Calculated properties

1. romarchite (SnO), Au_i: DFT-HSE06 distance from the Au atom to its nearest neighbour, Sn (charge +1) 2.54 Å